crystal, theory, remark, dissociation energy at 0 K [eV]
IrHF₂⁺ + F dissociation pathway of isolated IrHF₃⁺, ωB97M-V//ωB97X-D3(BJ), not checked against measurements, 2.99
the gas-phase dissociation Ru(CO)2⁻ → Ru(CO)⁻ + CO, ωB97M-V//ωB97X-D3(BJ), not checked against measurements, 1.79
reaction RuF(CO)₄⁺(g) → Ru(CO)₄(g) + F⁺(g), ωB97M-V//ωB97X-D3(BJ), not checked against measurements, 13.56
the gas-phase dissociation Hf(MeCp)(NMe2)⁻ → Hf(NMe2) + MeCp⁻, ωB97M-V//ωB97X-D3(BJ), not checked against measurements, 2.79
the gas-phase dissociation Sn(SiH3)4⁻ → Sn(SiH3)3 + SiH3⁻, ωB97M-V//ωB97X-D3(BJ), not checked against measurements, 1.83
Co(OH)⁺ + F dissociation pathway of isolated CoF(OH)⁺, ωB97M-V//ωB97X-D3(BJ), not checked against measurements, 3.13
removal of a neutral OH fragment from IrO(OH)⁺ in vacuum to leave IrO⁺, ωB97M-V//ωB97X-D3(BJ), not checked against measurements, 4.07
gas-phase fragmentation of the MoBr₂(CO)₄⁻ anion to Br⁻ and neutral MoBr(CO)₄, ωB97M-V//ωB97X-D3(BJ), not checked against measurements, 2.44